With Stillinger-Weber (force field), we obtain for Cd2SSe (Pmc21) (Pmc21 order with 25% unlike pairs) an energy relative to the ordered Pm structure of 1.359 meV atom⁻¹. With DFT (LDA), we obtain for Nb2Ti3N5 (I4/mmm, #139) (uniaxial [100] strain of +2%) a calculated band gap of 0.00 eV.